compound & case & theory & remark & result \\
\hline
isolated neutral Li–Ca atom pair & head-on impact, CM-frame energies, lowest electronic state obtained & scalar-relativistic Hartree-Fock & not checked against measurements & classical turning point at 1 eV 2.421 Å; classical turning point at 3 eV 1.860 Å; classical turning point at 10 eV 1.310 Å; classical turning point at 30 eV 0.979 Å; classical turning point at 100 eV 0.649 Å; classical turning point at 300 eV 0.4211 Å \\
TiO$_{2}$ in the rutile structure with Ti partially replaced by In and Sb (4 and 4, respectively, in 8 formula units) & lowest arrangement found, stress-free, space group P-421m, the ideal rutile cell's axes a ≤ b, single domain at 0 K and fixed strain & r2SCAN+rVV10 with PBEsol's Born charges and ε∞ & this method missed its lab check; undoped rutile TiO2 comes out much too soft & mean static dielectric constant ε$_{0}$ 12.5; static ε$_{r}$ (E ∥ a) 13.7; static ε$_{r}$ along b 13.7; c-axis static dielectric constant 10.0 \\
originally bare m-ZrO$_{2}$($\bar{1}$11) slab with 0.8 S atoms/nm² substituted on O sites & reaction O(surface) + H2S(g) → S(surface) + H2O(g), A = 1.33 nm² per surface cell & RPBE//r2SCAN+rVV10 & not checked against measurements & mean reaction energy between zero coverage and this coverage -0.28 eV \\
(101) surface of α-cristobalite SiO$_{2}$ with a single-silanol density of 4.9 nm⁻² & etch step (*O)SiF3 + COF2(g) → *OCOF + SiF4(g) (COF2 breaking the last Si-O back bond; once the site has reacted with 2 HF), 1.63 nm² slab model & RPBE//r2SCAN+rVV10 & r2SCAN+rVV10 missed its lab check on barriers & E$_{act}$ (adsorbed reactants → TS) 3.62 eV; transition-state energy relative to the separated reactants 3.71 eV; reverse barrier from the adsorbed products 3.78 eV; overall E$_{a}$ (max. rise from any state to a later one, incl. desorption) 3.71 eV \\
clean Ru(0001) & surface Ru atom (bonded to 9 Ru, and to Si of the adsorbate; level with the adsorbate-free surface's top heavy atom; one of 2 alike) beside reacted SiI4 (split into Si (on Ru) and 4 × I (on Ru)), θ = 0.99 nm⁻² & PBEsol ΔSCF on r2SCAN+rVV10 geometries & its lab check passed, but had no case like this; other products may be lower & binding energy of the Ru 3d5/2 photoemission line (zero at the Fermi level, calibrated using one measured line) 279.54 eV; ruthenium 3d5/2 core-electron binding energy shift (ΔCEBE) from the same level in the substrate -0.45 eV \\
gaseous RuCpEt⁺ & doublet, cation of: (cyclopentadienyl)(ethyl)ruthenium & ωB97X-D3(BJ) & - & distance from the Ru centre to the nearest ligand C atom 2.024 Å; max. central atom-ligand distance d(Ru-C) 2.289 Å; C–Ru–Cp bond angle 127 ° \\
Σ55 (9-52)[11-2] symmetric tilt grain boundary in fcc Al & - & PBEsol + Landauer transport & the same calculation in r2SCAN missed its lab check & resistance-area product 0.311 fΩ m²; electron reflection coefficient R (mean) 31.7 %; Landauer–Büttiker conductance per unit area 1.018 ×10¹⁵ S/m² \\
clean TiN(100) surface & tricarbonyl(trimethylenemethane)ruthenium adsorbed on a full inhibitor layer of 1-hexyne (bound by BuCCH → C6H9* + ½ H2; 5.6 per nm²), 1.78 nm² surface unit cell, gas-phase pressure of 10 Pa & transition-state theory on r2SCAN+rVV10 & not checked against measurements; its electronic state is in doubt; with estimated vibrations & log10 of the fractional coverage of physisorbed or chemisorbed intact molecules in equilibrium with the gas at 250 °C, not counting reactions -10.7 \\
CH$_{2}$NHC* → CHNHC* + H* on Ni(111) & - & harmonic transition-state theory on RPBE//rev-vdW-DF2 & - & decadic logarithm of the forward rate coefficient in s⁻¹ at 200 °C 5.6; decadic logarithm of the forward rate coefficient in s⁻¹ at 300 °C 6.9; decadic logarithm of the forward rate coefficient in s⁻¹ at 400 °C 7.9; log10 of the reverse rate constant in s⁻¹ at 300 °C, per site at unit coverages 7.8 \\
Pca2₁ ZrO$_{2}$ with 3.12% Be on cation sites, compensated by vacancies on 1.56% of O sites & fully relaxed, one Zr$_{31}$BeO$_{63}$ SQS, lowest unconstrained polarization switching pathway found for 32 f.u. & GGA-PBEsol & not checked against measurements & polarisation switching barrier 19.3 meV per formula unit \\
electron ionization of gaseous Ga(SiCl$_{3}$)Cl$_{2}$ with neutral loss of GaCl$_{2}$ to leave SiCl$_{3}$⁺ and 2 free electrons & - & B2GP-PLYP-D3(BJ)//ωB97X-D3(BJ) & not checked against measurements & thermochemical reaction threshold ΔE(0 K) 10.72 eV \\
CH$_{2}$NC/Mo(110) & - & optB88-vdW//rev-vdW-DF2 & the same calculation in rev-vdW-DF2 missed its lab check & formation energy w.r.t. CH$_{4}$(g) + NH$_{3}$(g) + H$_{2}$(g) 1.88 eV \\
surface reaction TaHBr$_{4}$_ads + H_ads → TaBr$_{4}$_ads + H$_{2}$_ads on Al-terminated Al$_{3}$Ta(110) & - & RPBE//rev-vdW-DF2 & this method puts whole depositions too far uphill & surface reaction energy ΔE, each adsorbate in its own cell -0.21 eV \\
amorphous InGaZnO4 & O atom (bonded to 1 In and 2 Ga; 3.49 Å from the defect) at an O vacancy holding one H (charge -1; as H on metal; the missing O was bonded to 2 Ga and 1 Zn; nearest metals Ga at 1.9 Å, Zn at 2.5 Å, Ga at 2.9 Å, Ga at 3.1 Å and In at 3.6 Å) & HSE06 on r2SCAN geometries & such values missed their lab check; a learned potential made the glass; metals trap two of the electrons, and in HSE06 such forms are almost never as stable as charge +1; includes a lasting rearrangement of the glass & ¹⁷O C_Q 5.33 MHz \\
gas-phase silylation SiH2Cl2 + SiH2Cl2 → SiHCl2SiHCl2 + H2 & - & PBE0-D3(BJ)//ωB97X-D3(BJ) & not checked against measurements & H(products) − H(reactants) at 298 K 7.8 kJ mol⁻¹ \\
pre-reactive complex for the protonolysis reaction MoO$_{2}$Br$_{2}$ + HCOOH → MoO$_{2}$(HCOO)Br + HBr in the gas phase & spin-zero state & PBE0-D3(BJ)//ωB97X-D3(BJ) & not checked against measurements & ΔH_298 with respect to the isolated reactants -43.7 kJ mol⁻¹ \\